Calculated properties

* ordered AlAs₀.₈Sb₀.₂ (R3m, No. 160): DFT-HSE06 V/N 24 Å³/atom